Computed values

Within r²SCAN+U, triclinic C14Co7Na15O43 [No. 2] (remark: the magnetic order is undecided) is found to have a maximum on-site magnetic moment of 2.64 μ_B, a magnetisation μ0M of 0.01 T and a magnetic energy difference ΔE = E_other − EFM (lowest-energy other order) of -4 meV per magnetic atom.
rhombohedral GeMn4Si3 [No. 146] was studied in DFT (r2SCAN), where its maximum on-site magnetic moment equals 2.28 μ_B, its magnetisation μ0M equals 0.98 T, its magnitude of the spin polarisation P at the Fermi energy equals 51 % and its magnetic energy difference ΔE = E_other − EFM (lowest-energy other order) equals 54 meV per magnetic atom.
rhombohedral Co7Dy2Mn3 [No. 160] was studied in DFT (r2SCAN) (remark: 4f moments left out), where its maximum on-site magnetic moment equals 3.97 μ_B, its magnetisation μ0M equals 1.52 T, its magnitude of the spin polarisation P at the Fermi energy equals 31 % and its magnetic energy difference ΔE = E_other − EFM (lowest-energy other order) equals 48 meV per magnetic atom.
Within DFT (r2SCAN), trigonal GaMn2Ni3 [No. 164] is found to have a maximum on-site magnetic moment of 3.70 μ_B, a magnetisation μ0M of 1.54 T, a magnitude of the spin polarisation P at the Fermi energy of 60 % and a magnetic energy difference ΔE = E_other − EFM (lowest-energy other order) of 31 meV per magnetic atom.
Within r²SCAN+U, monoclinic AgCoO6Se2 [No. 14] is found to have a maximum on-site magnetic moment of 2.56 μ_B, a magnetisation μ0M of 0.19 T and a magnetic energy difference ΔE = E_other − EFM (lowest-energy other order) of -42 meV per magnetic atom.
Within hybrid DFT (HSE06), rhombohedral Ba3IrO6 [No. 148] is found to have a maximum on-site magnetic moment of 1.25 μ_B, a magnetisation μ0M of 0.00 T and a magnetic energy difference ΔE = E_other − EFM (lowest-energy other order) of -19 meV per magnetic atom.
rhombohedral B4Be27Fe6 [No. 166] was studied in DFT (r2SCAN) (remark: the magnetic order is undecided), where its maximum on-site magnetic moment equals 2.45 μ_B, its magnetisation μ0M equals 0.29 T, its magnitude of the spin polarisation P at the Fermi energy equals 45 % and its magnetic energy difference ΔE = E_other − EFM (lowest-energy other order) equals 0.0 meV per magnetic atom.
Sc2HfN [P3m1] was studied in DFT (r2SCAN) (remark: the magnetic order is undecided), where its maximum on-site magnetic moment equals 0.21 μ_B, its magnetisation μ0M equals 0.00 T, its magnitude of the spin polarisation P at the Fermi energy equals 2 % and its magnetic energy difference ΔE = E_other − EFM (lowest-energy other order) equals -1 meV per magnetic atom.
Within r²SCAN+U+rVV10, BiCo2GaO5 [P1] is found to have a maximum on-site magnetic moment of 2.61 μ_B, a magnetisation μ0M of 0.08 T and a magnetic energy difference ΔE = E_other − EFM (lowest-energy other order) of -38 meV per magnetic atom.
triclinic CoGeS4 [No. 1] was studied in r²SCAN+rVV10 (remark: the magnetic order is undecided), where its maximum on-site magnetic moment equals 2.02 μ_B, its magnetisation μ0M equals 0.06 T, its magnitude of the spin polarisation P at the Fermi energy equals 100 % and its magnetic energy difference ΔE = E_other − EFM (lowest-energy other order) equals -1 meV per magnetic atom.
Within DFT (r2SCAN), tetragonal FeInRh2 [No. 123] is found to have a maximum on-site magnetic moment of 3.49 μ_B, a magnetisation μ0M of 0.00 T, a magnitude of the spin polarisation P at the Fermi energy of 0.00 % and a magnetic energy difference ΔE = E_other − EFM (lowest-energy other order) of -25 meV per magnetic atom.
monoclinic CCrTa [No. 8] was studied in DFT (r2SCAN), where its maximum on-site magnetic moment equals 3.29 μ_B, its magnetisation μ0M equals 0.00 T and its magnitude of the spin polarisation P at the Fermi energy equals 0.00 %.